First-principles data

- surface decomposition of CH3O* to CH3* + O* on the Al termination of Al3Ti(110): RPBE//rev-vdW-DF2 (remark: not checked against measurements) ΔE_rxn (species adsorbed separately) -0.98 eV
- reaction Si3H8* + Br* → SiH3SiH2SiH2* + HBr* on Si-terminated ZrSi2(021) (axes c < a < b): RPBE//rev-vdW-DF2 (remark: not checked against measurements; a pose with a barely broken bond is lower) ΔE_rxn (species adsorbed separately) 0.56 eV
- reaction W(cyclo[CCHCHCHCHCH])(C6H6)* → W(C6H6)* + cyclo[CCHCHCHCHCH]* on Si-terminated tetragonal WSi2(112): rev-vdW-DF2 (remark: this method puts whole depositions too far uphill) ΔE_rxn (species adsorbed separately) -1.75 eV
- methylated amorphous SiO2 (a model of SiOCH), with 2.8 Si-CH3 and 1.4 OH per nm², reaction O-H* + Ge2H6 → O-GeH3* + GeH4, 1.45 nm² cell: optB88-vdW//r2SCAN+rVV10 (remark: not checked against measurements; one patch of a glass that a learned potential made; the slab may have a lower form) ΔEr for forming the adsorbed products from the non-interacting reactants -0.59 eV, overall reaction energy, separated reactants to separated products -0.14 eV, product desorption energy 0.45 eV
- TiN(111), with a full layer of O in the places of the next N, and H on one O in three, reaction O-H* + MoCp2H2 → O-MoH2(C5H5)* + CpH (MoCp2H2 = bis(cyclopentadienyl)dihydridomolybdenum), 0.93 nm² cell: r2SCAN+rVV10 (remark: not checked against measurements; the gaseous product is hardly bound there) ΔEr for forming the adsorbed products from the non-interacting reactants 0.77 eV
- amorphous Ta2O5 with 4.7×10¹⁴ OH/cm², reaction Hf(NMe2)4 → HfC8H24N4(H2)* (in which the surface's O-H bond parts, with what it took from the surface in brackets; Hf(NMe2)4 = tetrakis(dimethylamido)hafnium) at a full inhibitor layer of trimethoxy(propyl)silane (bound by Si(nPr)(OMe)3 + H* → SiC5H13O2* + CH4O; 1.6 per nm²), less one molecule per cell,, 1.27 nm² supercell: r2SCAN+rVV10 (remark: not checked against measurements; one patch of a glass that a learned potential made; the slab has a lower form) ΔEr for forming the adsorbed products from the non-interacting reactants -1.94 eV
- surface decomposition of SiH3Br* to SiH2Br* + H* on the Si termination of NbSi2(10-12): RPBE//rev-vdW-DF2 (remark: not checked against measurements) ΔE_rxn (species adsorbed separately) -0.47 eV
- the reaction CCCCC* → CCCC* + C* on Al-terminated Al3Ta(110): rev-vdW-DF2 (remark: not checked against measurements) ΔE_rxn (species adsorbed separately) 0.72 eV
- the reaction NH2NH* → NHNH* + H* on Cu(111): RPBE//rev-vdW-DF2 (remark: not checked against measurements) ΔE_rxn (species adsorbed separately) 0.76 eV
- elementary step CCHCH2CCCHCHC* + O* → CCHCHCCCH2CC* + OH* on Ir(211): rev-vdW-DF2 (remark: not checked against measurements) ΔE_rxn (species adsorbed separately) 0.43 eV
- H abstraction from N2H4* by Me-amd* yielding NH2NH* and HMe-amd* on the (111) surface of nickel, HMe-amd: N,N'-dimethylacetamidine, Me-amd: N,N'-dimethylacetamidinate: RPBE//rev-vdW-DF2 (remark: not checked against measurements) ΔE_rxn (species adsorbed separately) 0.10 eV
- reaction Hf(N(CH3)2)(NH)* → Hf(HN(CH3)2)N* on Hf/N-terminated HfN(100): r2SCAN+rVV10//rev-vdW-DF2 (remark: this method puts whole depositions too far uphill; the program warned about an electronic state) ΔE_rxn (species adsorbed separately) 1.62 eV
- hydroxylated m-ZrO2(-111) (4.5 bridging OH nm⁻²), reaction O-Zr(NMe2)3* → O-Zr(NMe2)(NMeCH2)* + HNMe2 (hydrogen transfer between ligands; following O-H* + Zr(NMe2)4 → O-Zr(NMe2)3* + HNMe2; the grafted Zr is bonded to two O of the surface), 1.33 nm² surface cell: rev-vdW-DF2//r2SCAN+rVV10 (remark: not checked against measurements) net reaction energy to the desorbed, separated products 2.10 eV, energy change of reaction to the separated products at the most favorable site identified 1.96 eV, ΔE_rxn (adsorbed products, before desorption) 0.95 eV, E_des of the gaseous product 1.15 eV
- a-Si3N4 with 4.3 NH2/nm² and 4.3 NH/nm², reaction N-H* + Hf(NMe2)4 → N-Hf(NMe2)3* + HNMe2 (Hf(NMe2)4 = tetrakis(dimethylamido)hafnium) at a full inhibitor layer of butyltrihydroxysilane (bound by Si(nBu)(OH)3 + NH2* → SiC4H11O3* + NH3; 3.4 per nm²), less one molecule per cell,, 1.16 nm² supercell: rev-vdW-DF2//r2SCAN+rVV10 (remark: not checked against measurements; its edge-sharing tetrahedra may be unusually reactive; one patch of a glass that a learned potential made; the reference layer relaxed to a lower form; the slab has a lower form) ΔEr for forming the adsorbed products from the non-interacting reactants 0.26 eV
- CH2C(C)C(CH2)CH2* → CH2CCH2* + CH2CC* on Al-terminated RuAl(100): RPBE//rev-vdW-DF2 (remark: not checked against measurements) ΔE_rxn (species adsorbed separately) 0.12 eV
- reaction CpH* → (Cp)* + H* on Si-terminated hexagonal MoSi2(10-11): RPBE//rev-vdW-DF2 (remark: not checked against measurements) ΔE_rxn (species adsorbed separately) 0.34 eV
- pristine Ru(0001), reaction HfCl4 → HfCl3* + Cl* at a full inhibitor layer of hexafluoroacetylacetone (enol) (bound by Hhfac → C5HO2F6* + ½ H2; 2.5 per nm²), 1.57 nm² supercell: r2SCAN+rVV10 (remark: not checked against measurements; the inhibitors move aside, over an unknown barrier) ΔEr for forming the adsorbed products from the non-interacting reactants -0.76 eV
- the reaction SiOC(CF3)(CHC(CF3)(O))* → hfac* + Si* on Rh(211), hfac: hexafluoroacetylacetonate: r2SCAN+rVV10//rev-vdW-DF2 (remark: not checked against measurements; the slab's lower magnetic state isn't used) ΔE_rxn (species adsorbed separately) 0.30 eV
- the reaction SiBr* → Br* + Si* on W(110): RPBE//rev-vdW-DF2 (remark: not checked against measurements) ΔE_rxn (species adsorbed separately) -0.51 eV
- H-covered Si(001)-2×1, with one Sb atom in the nearest like top site that isn't bonded to the site, reaction H* + H* → H2(g) (recombinative desorption) at neighbouring atoms of two dimers in one row (Si-H and Si-H), no H on Sb, 2.36 nm² cell: HSE06-D3(BJ)//r2SCAN+rVV10 (remark: not checked against measurements) net reaction energy to the desorbed, separated products 2.33 eV, ΔE_rxn (adsorbed products, before desorption) 2.25 eV, E_des of the gaseous product 0.08 eV
- the reaction SiH4* + Br* → SiH3* + HBr* on Mo(110) precovered with 6.2 Br per nm², 1.12 nm² cell: RPBE//rev-vdW-DF2 (remark: not checked against measurements; an adsorbed state may be short-lived; it may split as it lands) ΔE_rxn (species adsorbed separately) 1.27 eV
- pristine Co(0001) surface, reaction MoO2Cl2 → MoOCl2* + O* (dissociative adsorption), 0.84 nm² surface cell: RPBE//r2SCAN+rVV10 (remark: not checked against measurements; other bonds change too) reaction energy from separated reactants to product -0.02 eV
- surface decomposition of SiCl3* to SiCl2* + Cl* on the Si termination of Mo5Si3(110): RPBE//rev-vdW-DF2 (remark: not checked against measurements) ΔE_rxn (species adsorbed separately) -0.80 eV
- the reaction SiHN(C(CH3)(NCH3))(CH3)* → SiN(C(CH3)(NCH3))(CH3)* + H* on Si-terminated MnP-type RhSi(011) (axes b < a < c): rev-vdW-DF2 (remark: not checked against measurements) ΔE_rxn (species adsorbed separately) 0.01 eV